| compound | system | theory | remark | result |
|---|---|---|---|---|
| amorphous Al2O3 with 7.2 OH per nm² | reaction [C6H6N]* + WOCl4 → Cl* + [C6H6N]WOCl3 at a full inhibitor layer of aniline (bound by aniline + OH* → C6H6N* + H2O; 4.5 per nm²), less one molecule per cell,, 1.11 nm² cell, gas at 10 Pa | transition-state theory on optB88-vdW//r2SCAN+rVV10 | not checked against measurements; from a constrained structure, not a true saddle; one patch of a glass that a learned potential made; the slab has a lower form; with estimated vibrations | activation energy of the reaction from the adsorbed state, from the local Arrhenius slope at 400 °C 1.02 eV; log10 k_fwd (k_fwd in s⁻¹, adsorbed reactant) at 400 °C 5.6; log10 of the reactive uptake coefficient at 400 °C -5.7 |
| bare CoSi2(111), ending in a Si-Co-Si trilayer | reaction [C6H5N]H* + HfCl4 → [C6H5N]HfCl3* + HCl at a full inhibitor layer of aniline (bound by aniline → C6H6N* + H*; 3.6 per nm²), 1.10 nm² cell, gas at 10 Pa | transition-state theory on r2SCAN+rVV10 | not checked against measurements; from a constrained structure, not a true saddle; the true top may be higher; with estimated vibrations | activation energy of the reaction from the adsorbed state, from the local Arrhenius slope at 250 °C 1.83 eV; log10 of the frequency factor for reaction of the adsorbed molecule in s⁻¹ at 250 °C 13.1; log10 k_fwd (k_fwd in s⁻¹, adsorbed reactant) at 250 °C -4.5; log10 of the reactive uptake coefficient at 250 °C -15.8 |
| bare TiN(100) slab | reaction Ru(acac)2(CO)2 → C12H13O6Ru* + H* (by C-H scission, with the H going to the surface's N; Ru(acac)2(CO)2 = bis(acetylacetonato)dicarbonylruthenium) at a full inhibitor layer of aniline (bound by aniline → C6H6N* + ½ H2; 4.5 per nm²), surface cell area 1.78 nm², p = 10 Pa | transition-state theory on optB88-vdW//r2SCAN+rVV10 | not checked against measurements; from a constrained structure, not a true saddle; with estimated vibrations | activation energy of the reaction from the adsorbed state, from the local Arrhenius slope at 250 °C 4.05 eV; log10 k_fwd (k_fwd in s⁻¹, adsorbed reactant) at 250 °C -29.3; log10 of the reactive uptake coefficient at 250 °C -41.3 |
| OH-covered m-HfO2(-111) (terminal hydroxyls: 2.3 nm⁻², bridging hydroxyls: 2.3 nm⁻²) | reaction Mo(CO)6 → MoC6O6* (in which the surface's O-H bond parts), surface cell area 1.31 nm², p = 10 Pa | transition-state theory on HSE06-D3(BJ)//r2SCAN+rVV10 | r2SCAN+rVV10 missed its lab check on sticking probabilities | activation energy of the reaction from the adsorbed state, from the local Arrhenius slope at 250 °C 0.64 eV; log10 k_fwd (k_fwd in s⁻¹, adsorbed reactant) at 250 °C 5.6; log10 of the back-reaction rate constant in s⁻¹ at 250 °C 5.0; log10 of forward reaction events per site per second at 250 °C, disregarding the reverse reaction 0.5 |
| bare platinum(111) | reaction [C4H10O3P]* + Ru(tmm)(CO)3 → [C4H10O3P]Ru(tmm)(CO)2* + CO (Ru(tmm)(CO)3 = tricarbonyl(trimethylenemethane)ruthenium) at a full inhibitor layer of butylphosphonic acid (bound by BuPO3H2 → PC4H10O3* + ½ H2; 4.8 per nm²), surface cell area 1.67 nm², p = 10 Pa | transition-state theory on r2SCAN+rVV10 | not checked against measurements; an unconfirmed saddle; with estimated vibrations | activation energy of the reaction from the adsorbed state, from the local Arrhenius slope at 250 °C 1.60 eV; log10 of the frequency factor for reaction of the adsorbed molecule in s⁻¹ at 250 °C 11.8; log10 k_fwd (k_fwd in s⁻¹, adsorbed reactant) at 250 °C -3.7; log10 of the back-reaction rate constant in s⁻¹ at 250 °C 10.7; log10 of the reactive uptake coefficient at 250 °C -18.8 |
| amorphous MoO3 with 4.1 OH/nm² (model of the native oxide on Mo) | reaction O-H* + Ru(EtCp)(dmpd) → O-Ru(EtCp)* + Hdmpd (Ru(EtCp)(dmpd) = (2,4-dimethylpentadienyl)(ethylcyclopentadienyl)ruthenium), surface cell area 1.46 nm², p = 10 Pa | transition-state theory on optB88-vdW//r2SCAN+rVV10 | r2SCAN+rVV10 missed its lab check on sticking probabilities; an electron probably moves on adsorption; an upper limit; from a constrained structure, not a true saddle; its electronic state is in doubt; one patch of a glass that a learned potential made; the adsorbed molecule is an ion; with estimated vibrations | activation energy of the reaction from the adsorbed state, from the local Arrhenius slope at 250 °C 0.87 eV; log10 k_fwd (k_fwd in s⁻¹, adsorbed reactant) at 250 °C 3.5 |
| SiOCH model surface of methylated a-SiO2 (2.8 Si-CH3/nm², 1.4 OH/nm²) | reaction CoCp(CO)2 → Co(C5H5)(CO)* + CO (CoCp(CO)2 = dicarbonyl(cyclopentadienyl)cobalt) at a full inhibitor layer of acetic acid (bound by AcOH + OH* → C2H3O2* + H2O; 0.7 per nm²), surface cell area 1.45 nm², p = 10 Pa | transition-state theory on r2SCAN+rVV10 | not checked against measurements; one patch of a glass that a learned potential made; the slab may have a lower form; with estimated vibrations | activation energy of the reaction from the adsorbed state, from the local Arrhenius slope at 250 °C 2.11 eV; log10 of the frequency factor for reaction of the adsorbed molecule in s⁻¹ at 250 °C 12.5; log10 k_fwd (k_fwd in s⁻¹, adsorbed reactant) at 250 °C -7.8; log10 of the back-reaction rate constant in s⁻¹ at 250 °C 12.0; log10 of the reactive uptake coefficient at 250 °C -19.1 |
| NH2/H-terminated Si(100)-(2×1) (one of each per dimer, all NH2 on the same side of the dimer row) | reaction [C4H9S]* + HfCl4 → Cl* + [C4H9S]HfCl3 at a full inhibitor layer of butanethiol (bound by BuSH + NH2* → C4H9S* + NH3; 3.4 per nm²), less one molecule per cell,, surface cell area 1.18 nm², p = 10 Pa | transition-state theory on rev-vdW-DF2//r2SCAN+rVV10 | not checked against measurements; an unconfirmed saddle; with estimated vibrations | activation energy of the reaction from the adsorbed state, from the local Arrhenius slope at 250 °C 1.28 eV; log10 k_fwd (k_fwd in s⁻¹, adsorbed reactant) at 250 °C 0.8; log10 of the back-reaction rate constant in s⁻¹ at 250 °C 7.8; log10 of the reactive uptake coefficient at 250 °C -5.4 |
| bare copper(111) | reaction Hf(MeCp)2Me2 → C14H19Hf* + H* (by C-H scission; Hf(MeCp)2Me2 = dimethylbis(methylcyclopentadienyl)hafnium) at a full inhibitor layer of butanethiol (bound by BuSH → C4H9S* + ½ H2; 6.1 per nm²), less one molecule per cell,, surface cell area 1.48 nm², p = 10 Pa | transition-state theory on rev-vdW-DF2//r2SCAN+rVV10 | not checked against measurements; an unconfirmed saddle; with estimated vibrations | activation energy of the reaction from the adsorbed state, from the local Arrhenius slope at 250 °C 3.00 eV; log10 k_fwd (k_fwd in s⁻¹, adsorbed reactant) at 250 °C -14.8; log10 of the reactive uptake coefficient at 250 °C -29.0 |
| O-precovered Mo(110) (θ = 0.5 ML, threefold hollows, 2×1 structure) | reaction MoO2Cl2 → MoO2Cl* + Cl* at a full inhibitor layer of (dimethylamino)trimethylsilane (bound by SiMe3(NMe2) → SiC3H9* + C2H6N*; 1.1 per nm²), less one molecule per cell,, surface cell area 1.82 nm², p = 10 Pa | transition-state theory on r2SCAN+rVV10 | not checked against measurements; an unconfirmed saddle; with estimated vibrations | activation energy of the reaction from the adsorbed state, from the local Arrhenius slope at 400 °C 0.37 eV; log10 of the frequency factor for reaction of the adsorbed molecule in s⁻¹ at 400 °C 13.2; log10 k_fwd (k_fwd in s⁻¹, adsorbed reactant) at 400 °C 10.4; log10 of the back-reaction rate constant in s⁻¹ at 400 °C 11.8; log10 of forward reaction events per site per second at 400 °C, disregarding the reverse reaction 4.2 |
| bare ruthenium(0001) | reaction [C4H9S]* + TiBr4 → Br* + [C4H9S]TiBr3 at a full inhibitor layer of butanethiol (bound by BuSH → C4H9S* + ½ H2; 5.7 per nm²), less one molecule per cell,, surface cell area 1.57 nm², p = 10 Pa | transition-state theory on rev-vdW-DF2//r2SCAN+rVV10 | not checked against measurements; from a constrained structure, not a true saddle; the adsorbed precursor is ionized, so this holds only at about one per cell; the products lie above the transition state; the top may be a constrained point on the way into the layer; with estimated vibrations | activation energy of the reaction from the adsorbed state, from the local Arrhenius slope at 400 °C 0.97 eV; log10 k_fwd (k_fwd in s⁻¹, adsorbed reactant) at 400 °C 5.6 |
| bare W(110) | reaction [C4H9S]* + HfCl4 → Cl* + [C4H9S]HfCl3* at a full inhibitor layer of butanethiol (bound by BuSH → C4H9S* + ½ H2; 6.1 per nm²), less one molecule per cell,, 1.48 nm² cell, gas at 10 Pa | transition-state theory on optB88-vdW//r2SCAN+rVV10 | not checked against measurements; from a constrained structure, not a true saddle; the reference layer relaxed to a lower form; the top may be a constrained point on the way into the layer; with estimated vibrations | activation energy of the reaction from the adsorbed state, from the local Arrhenius slope at 250 °C 0.59 eV; log10 k_fwd (k_fwd in s⁻¹, adsorbed reactant) at 250 °C 5.9; log10 of the back-reaction rate constant in s⁻¹ at 250 °C 3.6; log10 of forward reaction events per site per second at 250 °C, disregarding the reverse reaction -1.9 |